| formula | case | functional | remark | site fraction with stable q = +2 [%] | site fraction with stable q = 0 [%] |
|---|---|---|---|---|---|
| missing oxygen atom in amorphous In-Zn oxide with an In-to-Zn atomic ratio of 1:1 | 25 potential electron traps sampled, Fermi level at the conduction band bottom | HISS | a learned potential made the glass; not checked against measurements | 56 | 44 |
| an O vacancy in amorphous In-Ga-Zn oxide (In:Ga:Zn = 3:1:1) | 30 sampled sites that can trap electrons, Fermi level at the conduction band minimum | HSE06 | a learned potential made the glass; not checked against measurements | 83 | 17 |